Crystal & Space group & System & Functional & Result \\
\hline
RhSi & Pnma & Fe on Rh's site & RPBE on r2SCAN geometries & μ(Fe) 1.59 Bohr magnetons \\
IrAl & #221 & iron diffusing by the vacancy mechanism, on the Ir sublattice, in a pair with one Ir vacancy & PBEsol on r2SCAN geometries & magnetic moment of Fe at the transition state 0 Bohr magnetons \\
Ti2AlN & #194 & diffusion of interstitial iron & PBEsol on r2SCAN geometries & local magnetic moment on Fe in the most stable configuration 0.69 Bohr magnetons \\